First-principles data

Q: What does PW6B95-D3(BJ)//ωB97X-D3(BJ) give for the product complex of the gas-phase ligand exchange Sc(MeCp)3 + AlCl3 → Sc(MeCp)2Cl + Al(MeCp)Cl2 (singlet) (remark: not checked against measurements)?
A: The ΔH(298 K) relative to separated reactants is -187.5 kJ/mol.

Q: What does PW6B95-D3(BJ)//ωB97X-D3(BJ) give for the product complex of the gas-phase ligand exchange Al(CH3)2Cl + SnCl4 → Al(CH3)Cl2 + Sn(CH3)Cl3 (singlet) (remark: not checked against measurements)?
A: The ΔH(298 K) relative to separated reactants is -152.2 kJ/mol.